Simulation summary

When Cu4InY (F-43m) is calculated with rSCAN, the V/N is 15.4 Å³/atom.
We ran rVV10 on Hf3S4Se2 (P31m) and found that its V/N is 23.8 Å³/atom.